Formula & Space group & Case & Theory & Remark & Result \\
\hline
zirconium trialuminide (Al$_3$Zr) & Pm-3m, cubic & anti-site disordering, long-range order parameter S = 0.00, with 1 fully ordered and 0 fully disordered & PBEsol & the lattice partly rebuilt itself on relaxing; a cell changed shape, which a film might not allow & electronic density of states at the Fermi energy, N(E$_F$) 0.49 states/(eV atom); E − E$_{perfect}$ per atom 0.244 eV atom⁻¹ \\
copper (Cu) & Fm-3m, cubic & randomly distributed substitutional Zn on Cu sites, 25.0 defects per 100 lattice sites & r2SCAN on PBEsol geometries & - & electronic density of states at the Fermi energy, N(E$_F$) 0.28 states/(eV atom) \\
Ru$_2$Al$_3$ & I4/mmm, tetragonal & suspended 1.21 nm diameter [110]-oriented nanowire, 37 atoms/cell, cell formula Al$_{22}$Ru$_{15}$ & r2SCAN & magnetic here, unlike the bulk, perhaps spuriously; functionals differ widely on its moments & electronic density of states at the Fermi energy, N(E$_F$) 0.379 states/(eV atom) \\
OsSi & Pm-3m & free-standing 1.52 nm diameter [100] nanowire, 42 atoms per repeat, as Os21Si21 & PBEsol on rescaled r2SCAN geometries & - & electronic density of states at the Fermi energy, N(E$_F$) 0.492 states/(eV atom) \\
amorphous Ti45Al30N25 & - & melt-quenched & LDA on PBEsol geometries & a learned potential made the glass & Fermi-level density of states 0.58 states/(eV atom) \\
Mo$_{54}$N$_{36}$O$_{10}$ as a non-crystalline solid & - & rapidly cooled from the liquid state & LDA on PBEsol geometries & not fully relaxed; a learned potential made the glass & Fermi-level density of states 0.48 states/(eV atom) \\
OsAl & Pm-3m, cubic & suspended 1.17 nm diameter [100]-oriented nanowire, 24 atoms/cell, cell formula Al$_{12}$Os$_{12}$ & PBEsol on rescaled r2SCAN geometries & functionals differ widely on its moments & electronic density of states at the Fermi energy, N(E$_F$) 1.06 states/(eV atom) \\
Ir & Fm-3m & free-standing 3.11 nm thick (111) film, 14 atomic layers, with 7.8 N atoms/nm² adsorbed in an ordered layer on the top face & PBEsol on rescaled r2SCAN geometries & - & Fermi-level DOS normalized per conductor atom 0.956 states/(eV atom) \\
titanium monosilicide (TiSi) & Pnma, orthorhombic & anti-site disordering, degree of long-range order 0.90 on a scale from 0 (random) to 1 (ordered), ferromagnetic initial guess & PBEsol & relaxed without spin & electronic density of states at the Fermi energy, N(E$_F$) 0.49 states/(eV atom); E − E$_{perfect}$ per atom 0.143 eV atom⁻¹ \\
Ti$_{54}$Si$_{36}$C$_{10}$ as a non-crystalline solid & - & rapidly cooled from the liquid state & LDA on PBEsol geometries & some light atoms bonded to each other; a learned potential made the glass & Fermi-level density of states 0.70 states/(eV atom) \\
Ru$_{36}$W$_{24}$N$_{40}$ as a non-crystalline solid & - & rapidly cooled from the liquid state & LDA on PBEsol geometries & a learned potential made the glass & Fermi-level density of states 0.53 states/(eV atom) \\
titanium (Ti) & P6$_3$/mmc, hexagonal & freestanding (10-10) thin film (t = 1.78 nm), 14 atomic layers thick, outermost Ti layer on each side 0.85 Å from the subsurface layer before relaxation & PBEsol on rescaled r2SCAN geometries & functionals differ widely on its moments & electronic density of states at the Fermi energy, N(E$_F$) 1.20 states/(eV atom) \\
Al$_3$Y & P6$_3$/mmc, hexagonal & anti-site disordering, long-range order parameter S = 0.75, with 1 fully ordered and 0 fully disordered & PBEsol & the lattice partly rebuilt itself on relaxing & electronic density of states at the Fermi energy, N(E$_F$) 0.44 states/(eV atom); E − E$_{perfect}$ per atom 0.132 eV atom⁻¹ \\
IrAl & Pm-3m, cubic & N atoms dispersed at random in the lattice interstices, 6.1 per 100 lattice sites, initial site selected by a machine-learning potential & r2SCAN on PBEsol geometries & the interstitials may not be on their most stable site; many interstitials left their starting site & electronic density of states at the Fermi energy, N(E$_F$) 0.15 states/(eV atom) \\
molybdenum monophosphide (MoP) & P-6m2, hexagonal & freestanding (11-20) thin film (t = 1.13 nm), thickness: 7 atomic layers, adsorbate: F (ordered, top side only), coverage: 5.6 atoms/nm² & r2SCAN & magnetic here, unlike the bulk, perhaps spuriously; functionals differ widely on its moments & Fermi-level DOS normalized per conductor atom 0.393 states/(eV atom) \\
Al & Fm-3m & randomly placed Ni atoms on Al sites, 2.9 per 100 lattice sites & PBEsol & - & electronic density of states at the Fermi energy, N(E$_F$) 0.40 states/(eV atom) \\
Ti$_{45}$N$_{30}$O$_{25}$ as a non-crystalline solid & - & rapidly cooled from the liquid state & LDA on PBEsol geometries & a learned potential made the glass & Fermi-level density of states 0.44 states/(eV atom) \\
scandium trialuminide (Al$_3$Sc) & Pm-3m, cubic & B atoms dispersed at random in the lattice interstices, 5.8 defects per 100 lattice sites & PBEsol & - & electronic density of states at the Fermi energy, N(E$_F$) 0.36 states/(eV atom) \\
platinum dialuminide (PtAl$_2$) & Fm-3m, cubic & suspended 1.46 nm diameter [110]-oriented nanowire, 41 atoms/cell, cell formula Al$_{27}$Pt$_{14}$ & r2SCAN & - & electronic density of states at the Fermi energy, N(E$_F$) 0.255 states/(eV atom) \\
Pt$_2$Al$_3$ & P-3m1, trigonal & freestanding (01-12) thin film (t = 1.06 nm), 15-atomic-layer-thick film & RPBE on rescaled r2SCAN geometries & - & electronic density of states at the Fermi energy, N(E$_F$) 0.294 states/(eV atom) \\
metallic rhodium (Rh) & Fm-3m, cubic & randomly distributed substitutional Hf on Rh sites, 2.9 defects per 100 lattice sites & LDA on PBEsol geometries & - & electronic density of states at the Fermi energy, N(E$_F$) 1.2 states/(eV atom) \\
nickel monosilicide (NiSi) & Pnma, orthorhombic & randomly distributed substitutional Sn on Si sites, 6% of Si sites, equivalent to 3.1 per 100 total lattice sites & LDA on PBEsol geometries & - & electronic density of states at the Fermi energy, N(E$_F$) 0.27 states/(eV atom) \\
titanium disilicide (TiSi$_2$) & Fddd, orthorhombic & randomly distributed substitutional Hf on Ti sites, 19% of Ti sites, equivalent to 6.2 per 100 total lattice sites & r2SCAN on PBEsol geometries & - & electronic density of states at the Fermi energy, N(E$_F$) 0.34 states/(eV atom) \\
Ti$_{36}$Al$_{54}$N$_{10}$ as a non-crystalline solid & - & rapidly cooled from the liquid state & LDA on PBEsol geometries & a learned potential made the glass & Fermi-level density of states 0.64 states/(eV atom) \\
zirconium mononitride (ZrN) & Fm-3m, cubic & randomly distributed substitutional Ru on Zr sites, 24% of Zr sites, equivalent to 12.0 per 100 total lattice sites & PBEsol & - & electronic density of states at the Fermi energy, N(E$_F$) 0.27 states/(eV atom) \\
Ru$_{72}$Ta$_{18}$C$_{10}$ as a non-crystalline solid & - & rapidly cooled from the liquid state & LDA on PBEsol geometries & a learned potential made the glass & Fermi-level density of states 0.81 states/(eV atom) \\
Re & P63/mmc & free-standing 1.25 nm diameter [0001] nanowire, 37 atoms per repeat & r2SCAN & - & electronic density of states at the Fermi energy, N(E$_F$) 0.884 states/(eV atom) \\
cobalt disilicide (CoSi$_2$) & Fm-3m, cubic & randomly distributed substitutional In on Si sites, 4% of Si sites, equivalent to 2.9 per 100 total lattice sites & r2SCAN on PBEsol geometries & - & electronic density of states at the Fermi energy, N(E$_F$) 0.36 states/(eV atom) \\
Cu3Al & Pmmn & free-standing 0.47 nm diameter [100] nanowire, with the a axis shorter than b, 6 atoms per repeat, as Al2Cu4 & RPBE on rescaled r2SCAN geometries & - & electronic density of states at the Fermi energy, N(E$_F$) 0.461 states/(eV atom) \\
vanadium disilicide (VSi$_2$) & P6$_2$22, hexagonal & suspended 0.61 nm diameter [0001]-oriented nanowire, 15 atoms/cell, cell formula V$_5$Si$_{10}$ & RPBE on rescaled r2SCAN geometries & partly reconstructed from the ideal cut; functionals differ widely on its moments; its moments gain little, and may vanish with more k-points & electronic density of states at the Fermi energy, N(E$_F$) 0.608 states/(eV atom) \\
moly disilicide (MoSi$_2$) & I4/mmm, tetragonal & suspended 2 nm diameter [110]-oriented nanowire, 106 atoms/cell, cell formula Mo$_{36}$Si$_{70}$ & RPBE on rescaled r2SCAN geometries & functionals differ widely on its moments; its moments gain little, and may vanish with more k-points & electronic density of states at the Fermi energy, N(E$_F$) 0.367 states/(eV atom) \\
copper dialuminide (CuAl$_2$) & I4/mcm, tetragonal & randomly distributed substitutional Hf on Al sites, 18% of Al sites, equivalent to 11.9 per 100 total lattice sites & LDA on PBEsol geometries & - & electronic density of states at the Fermi energy, N(E$_F$) 0.42 states/(eV atom) \\